Calculated properties

- Sc2Al3BN6 (space group R3), +2% biaxial strain in the (0001) plane: DFT-HSE06 conduction-band effective mass 1.08 m0